Calculations on an isolated pair of neutral Nb and Sb atoms (lowest electronic state found, relative to the separate atoms) with scalar-relativistic ωB97M-V (remark: not checked against measurements) yield an interatomic potential energy U(r) at r = 2.4 Å of -2.090 eV.
With scalar-relativistic MP2, we obtain for an isolated Cr⁰–Rb⁰ atom pair (lowest-lying state found, measured from the free-atom dissociation limit) (remark: not checked against measurements) an interatomic potential energy U(r) at r = 1.5 Å of 16.44 eV, an interatomic potential energy U(r) at r = 1.6 Å of 11.45 eV, an interatomic potential energy U(r) at r = 1.8 Å of 5.697 eV and an interatomic potential energy U(r) at r = 2 Å of 2.926 eV.
With scalar-relativistic CCSD(T), we obtain for an isolated Xe⁰–Hg⁰ atom pair (lowest-lying state found, measured from the free-atom dissociation limit) (remark: not checked against measurements) an interatomic potential energy U(r) at r = 1.1 Å of 242.5 eV, an interatomic potential energy U(r) at r = 1.2 Å of 158.4 eV, an interatomic potential energy U(r) at r = 1.3 Å of 105.3 eV, an interatomic potential energy U(r) at r = 1.4 Å of 71.21 eV, an interatomic potential energy U(r) at r = 1.5 Å of 48.88 eV and an interatomic potential energy U(r) at r = 1.6 Å of 34.00 eV.
Calculations on an isolated Ca⁰–As⁰ atom pair (lowest-lying state found, measured from the free-atom dissociation limit) with scalar-relativistic r2SCAN (remark: not checked against measurements) yield an interatomic potential energy U(r) at r = 0.2 Å of 12005.2 eV, an interatomic potential energy U(r) at r = 0.25 Å of 7316.5 eV, an interatomic potential energy U(r) at r = 0.3 Å of 4746.1 eV, an interatomic potential energy U(r) at r = 0.35 Å of 3258.3 eV, an interatomic potential energy U(r) at r = 0.4 Å of 2340.8 eV and an interatomic potential energy U(r) at r = 0.45 Å of 1691.3 eV.